Calculated properties

binary-encounter-Bethe (BEB) theory on G0W0 levels//ωB97X-D3(BJ) predicts that gaseous Hf(MeCp)(NMe2) (name: (dimethylamido)(methylcyclopentadienyl)hafnium) (remark: not checked against measurements; a ground state's spin is unsure; spin-contaminated) has a Maxwellian electron-impact ionization rate coefficient at Te = 2 eV of 3.8e-15 m³/s, a Maxwellian electron-impact ionization rate coefficient at Te = 3 eV of 1.6e-14 m³/s, a Maxwellian electron-impact ionization rate coefficient at Te = 5 eV of 6.8e-14 m³/s and a Maxwellian electron-impact ionization rate coefficient at Te = 10 eV of 2.6e-13 m³/s.
binary-encounter-Bethe (BEB) theory on G0W0 levels//ωB97X-D3(BJ) gives gaseous AlMe(SiMe3) (name: methyl(trimethylsilyl)aluminium) (remark: not checked against measurements) a Maxwellian electron-impact ionization rate coefficient at Te = 2 eV of 1.4e-15 m³/s, a Maxwellian electron-impact ionization rate coefficient at Te = 3 eV of 7.7e-15 m³/s, a Maxwellian electron-impact ionization rate coefficient at Te = 5 eV of 3.9e-14 m³/s and a Maxwellian electron-impact ionization rate coefficient at Te = 10 eV of 1.7e-13 m³/s.
binary-encounter-Bethe (BEB) theory on G0W0 levels//ωB97X-D3(BJ) gives gaseous Zr(OtBu)2 (name: bis(tert-butoxo)zirconium) (remark: not checked against measurements; spin-contaminated) a Maxwellian electron-impact ionization rate coefficient at Te = 2 eV of 3.3e-15 m³/s, a Maxwellian electron-impact ionization rate coefficient at Te = 3 eV of 1.4e-14 m³/s, a Maxwellian electron-impact ionization rate coefficient at Te = 5 eV of 6.1e-14 m³/s and a Maxwellian electron-impact ionization rate coefficient at Te = 10 eV of 2.6e-13 m³/s.
binary-encounter-Bethe (BEB) theory on G0W0 levels//ωB97X-D3(BJ) predicts that gaseous Zr(SH)3 (name: tris(sulfanyl)zirconium) (remark: not checked against measurements) has a Maxwellian electron-impact ionization rate coefficient at Te = 2 eV of 9.7e-16 m³/s, a Maxwellian electron-impact ionization rate coefficient at Te = 3 eV of 6.5e-15 m³/s, a Maxwellian electron-impact ionization rate coefficient at Te = 5 eV of 3.5e-14 m³/s and a Maxwellian electron-impact ionization rate coefficient at Te = 10 eV of 1.6e-13 m³/s.
binary-encounter-Bethe (BEB) theory on G0W0 levels//ωB97X-D3(BJ) predicts that gaseous CoMe(CO)2 (name: dicarbonyl(methyl)cobalt) (remark: not checked against measurements) has a Maxwellian electron-impact ionization rate coefficient at Te = 2 eV of 4.6e-16 m³/s, a Maxwellian electron-impact ionization rate coefficient at Te = 3 eV of 3e-15 m³/s, a Maxwellian electron-impact ionization rate coefficient at Te = 5 eV of 1.7e-14 m³/s and a Maxwellian electron-impact ionization rate coefficient at Te = 10 eV of 8.6e-14 m³/s.
binary-encounter-Bethe (BEB) theory on G0W0 levels//ωB97X-D3(BJ) gives gaseous MnBr3 (name: manganese tribromide) (remark: not checked against measurements) a Maxwellian electron-impact ionization rate coefficient at Te = 2 eV of 4.7e-16 m³/s, a Maxwellian electron-impact ionization rate coefficient at Te = 3 eV of 4e-15 m³/s, a Maxwellian electron-impact ionization rate coefficient at Te = 5 eV of 2.6e-14 m³/s and a Maxwellian electron-impact ionization rate coefficient at Te = 10 eV of 1.2e-13 m³/s.
binary-encounter-Bethe (BEB) theory on G0W0 levels//ωB97X-D3(BJ) gives gaseous ScOF (name: fluorooxoscandium) (remark: not checked against measurements) a Maxwellian electron-impact ionization rate coefficient at Te = 2 eV of 2.1e-16 m³/s, a Maxwellian electron-impact ionization rate coefficient at Te = 3 eV of 1.6e-15 m³/s, a Maxwellian electron-impact ionization rate coefficient at Te = 5 eV of 1e-14 m³/s and a Maxwellian electron-impact ionization rate coefficient at Te = 10 eV of 4.9e-14 m³/s.
binary-encounter-Bethe (BEB) theory on G0W0 levels//ωB97X-D3(BJ) gives gaseous GaHI2 (name: hydridodiiodogallium) (remark: not checked against measurements) a Maxwellian electron-impact ionization rate coefficient at Te = 2 eV of 7.2e-16 m³/s, a Maxwellian electron-impact ionization rate coefficient at Te = 3 eV of 5.3e-15 m³/s, a Maxwellian electron-impact ionization rate coefficient at Te = 5 eV of 3e-14 m³/s and a Maxwellian electron-impact ionization rate coefficient at Te = 10 eV of 1.3e-13 m³/s.